DFT-r2SCAN predicts that Ru substituting for Mn in Heusler Co2MnGa (space group Fm-3m) (1 in 8) has a substitution energy of 0.43 eV.
r2SCAN+SOC predicts that an aluminum substitutional on mercury (site 1 of 3) in ordered Cd$_{0.5}$Hg$_{0.5}$Te (space group Pm, No. 6) (1 of 6 replaced) (remark: doubtful: it includes the strain energy of another functional's geometry) has a substitution energy of 0.12 eV.
DFT-r2SCAN predicts that an aluminum substitutional on indium (4-fold site) in SrPt$_2$In$_2$ intermetallic (space group P$\bar{1}$, No. 2) (1 of 12 replaced) has a substitution energy of -0.38 eV.
DFT-r2SCAN predicts that a phosphorus substitutional on carbon (6-fold site) in Al$_8$C$_3$N$_4$ (space group R$\bar{3}$m, No. 166) (1 of 9 replaced) has a substitution energy of 2.31 eV.
DFT-r2SCAN gives an iodine substitutional on chlorine (site 2 of 3) in potassium manganese mercury chloride K$_2$MnHgCl$_6$ (space group P$\bar{1}$, No. 2) (1 of 18 replaced) (remark: not the ground state) a substitution energy of 0.85 eV.
DFT-PBEsol gives an indium substitutional on silicon in yttrium copper silicide YCuSi (space group P4/nmm, No. 129) (1 of 8 replaced) a substitution energy of 1.16 eV.
DFT-PBEsol gives a molybdenum substitutional on lead in B1 lead monoselenide (1 of 16 replaced) (remark: doubtful) a substitution energy of 2.49 eV.
DFT-r2SCAN predicts that a bismuth substitutional on silicon in delta-FeAl$_3$Si$_2$ (space group Pbcn, No. 60) (1 of 8 replaced) has a substitution energy of 1.80 eV.